| Formula | Symmetry | Method | Net moment [μB/atom] |
|---|---|---|---|
| ZrTa2Fe3 | P4/mmm | DFT (PBEsol) | 0.32 |